We ran PBE0-D3(BJ)//ωB97X-D3(BJ) on the gas-phase ion-pair formation e⁻ + Rh(NO) → Rh⁺ + NO⁻ + e⁻ (remark: not checked against measurements; an atom's spin-orbit lowering may be too small) and found that its thermochemical threshold energy at 0 K is 9.75 eV.